Calculated properties

| compound | space group | case | theory | remark | computed band gap [eV] |
|---|---|---|---|---|---|
| HfMoSi2C4 | P3m1 | biaxially strained by +1% in the (0001) plane | r2SCAN+SOC | - | 0.00 |
| ordered AuBr0.5I0.5 | P-421m | under 2 GPa | r2SCAN+D3(BJ) | - | 1.63 |
| SrCaBiBr | R3m | - | HSE | - | 1.15 |
| In4AlN4Sb | R3m | - | HSE | - | 0.00 |
| Ca4As2HI | R-3m | - | HISS | - | 2.46 |
| ScIn2N3 | P-3m1 | biaxially strained by -0.5% in the (0001) plane | GW (G0W0 from HSE06) | - | 2.29 |
| Rb2AuBr | R3m | - | r2SCAN+D3(BJ) | - | 2.96 |
| Zn2GeSiN4 | I-42m | - | LAK | - | 2.62 |
| InAl3P3As | P3m1 | on the lattice of InGa3P3As | GGA-PBEsol | - | 1.30 |
| RhAlBr6 | C2 | - | HSE06+D3 | - | 3.03 |
| Ba3Sc4O9 | R-3m | - | HSE | - | 4.95 |
| Ta2Nb3VC3 | P3m1 | - | HSE | - | 0.00 |
| Au4Zn2Al | I4/mmm | - | HSE | - | 0.00 |
| ScGa2AlN4 | P3m1 | biaxially strained by -3% in the (0001) plane | DD-RSH-CAM | - | 4.26 |
| Sn4SSeTe2 | Pmm2 | - | HSE | - | 0.00 |
| L12 Pd3Ag | - | - | PBEsol+SOC | - | 0.00 |
| HfSn2Se5Te | Cm | using the HfPt2Se5Te cell parameters | mTASK | - | 0.35 |
| YBiSbInO6 | R3 | under 2 GPa | DD-r2SCANH | - | 4.73 |
| strontium scandate | Fd-3m | - | HSE | - | 5.31 |
| Ba2PdCuSb2 | P-6m2 | - | HSE | - | 0.00 |
| In2Au3As5 | R3m | - | HISS | - | 0.00 |
| RbTlCuAuI4 | C2 | -1% uniaxial strain along [100] | HSE | doubtful: the k-points may have missed a band edge, or a crossing of bands | 3.76 |
| Ca6S5Se | C2/m | under 2 GPa | HISS | - | 3.72 |
| InGa3TeSeS2 | Cm | - | revPBE0+SOC | - | 2.10 |